Simulation summary

1. BaSi(PO$_{4}$)$_{2}$ [C2/m, #12], point defect F$_{O}$, site multiplicity 4, Wyckoff letter i, coordinates 0.32, 0, 0.88: r2SCAN with HSE06 band edges (remark: further charges may be stable) (+/-) thermodynamic transition level above the valence band edge 4.20 eV, (+/-) thermodynamic transition level below the conduction band edge 3.20 eV
2. Nb$_{2}$Ru$_{3}$Ge$_{2}$ (10-11) [R3m, #160], Nb termination above Ru, Ge, Ru, Nb and Ru: r2SCAN work function φ 3.3 eV
3. LiInSe2 [Pna21]: r2SCAN+rVV10 with HSE06 band edges p-type pinning energy E$_{pin}$(p) − E$_{VBM}$ 0.57 eV, n-type pinning energy below the conduction band minimum -0.04 eV
4. RbZn$_{4}$(BO$_{3}$)$_{3}$ (001) [P2/c, #13], a half layer of RbBO termination above O, from the bulk band edges: HSE06 ionization energy 6.4 eV
5. low-temperature monoclinic BaBiO$_{3}$ [P2$_{1}$/c, #14], point defect Cl$_{O}$, 4e (0.31, 0.01, 0.24), under optimal growth conditions for forming this defect: r2SCAN with HSE06 band edges (remark: further charges may be stable) ΔH$_{f}$ (E$_{F}$ = E$_{VBM}$ + E$_{g}$/2) 2.62 eV
6. Mg2P2Se6 [R-3], N on Se's site, in the growth that favours it most: r2SCAN+rVV10 with HSE06 band edges ΔH$_{f}$ (E$_{F}$ = E$_{VBM}$ + E$_{g}$/2) 1.60 eV
7. phenacite-type Ge$_{3}$N$_{4}$, point defect As$_{Ge}$, equilibrated with the crystal's decomposition phases: r2SCAN with HSE06 band edges E$_{form}$ at the VBM (q = +1) 0.00 eV, E$_{form}$ at the VBM (q = -1) 6.37 eV
8. MgAl$_{2}$TiO$_{6}$ [R3, #146], point defect Sc$_{Mg}$: r2SCAN with HSE06 band edges (remark: further charges may be stable) number of unpaired electrons in the +1 charge state 0.00, number of unpaired electrons in the 0 charge state 1
9. brannerite-type CdV2O6 [C2/m], Cd on V's site: r2SCAN with HSE06 band edges zero-phonon line for hole capture in charge state -3 2.00 eV, Franck–Condon shift for hole capture at charge -3 0.57 eV, average vibrational quantum for hole capture by a center of charge -3 45 meV, lower bound on the Huang–Rhys factor S for hole capture in charge state -3 12.6, classical barrier for nonradiative hole capture in charge state -3 0.89 eV, free-to-bound emission peak (radiative hole capture, initial q = -3) 1.43 eV
10. 4H-SiC, nearest-neighbor N$_{C}$–V$_{Si}$ pair: HSE06 (remark: N_C–v_Si can rearrange into a lower defect; v_Si(-4) may not be converged; v_Si can rearrange into a lower defect) binding energy of the complex for Fermi level at the conduction band minimum (isolated defects minus complex) 3.52 eV
11. La$_{2}$Y$_{3}$Pd$_{2}$ (100) [C2/m, #12], a half layer of Y termination above Y and LaPd: r2SCAN change in distance of the outermost Y atoms from the slab midplane on relaxation -0.34 angstrom
12. UO2(IO3)2 [P21/c], (010) surface, ending in O over I, from the bulk band edges: HSE06 electron affinity (EA) 4.6 eV